DFT results

LiPaVO5 [C2/c, no. 15]
functional: r2SCAN shifted to the HSE06 gap
index of refraction at 589 nm almost perpendicular to the ab-plane: 2.06
refractive index at 589 nm for light polarized at 7° to a: 2.25
n_b(589 nm): 2.46

RbOsF6 [R-3m, no. 166]
functional: r2SCAN shifted to the HSE06 gap
refractive index perpendicular to the c axis at 589 nm: 1.58
c-axis refractive index at 589 nm: 1.60

BaSrMgSb2 [Cmc21]
functional: r2SCAN+rVV10 shifted to the HSE06 gap
n (E ∥ a, λ = 589 nm): 4.05
n_b(589 nm): 3.88
c-axis refractive index at 589 nm: 3.64

Sr2SnSe4 [P21/m]
functional: r2SCAN+rVV10 shifted to the HSE06 gap
refractive index at 589 nm for light polarized at 4° to a: 2.56
index of refraction at 589 nm almost perpendicular to the ab-plane: 2.60
n_b(589 nm): 2.68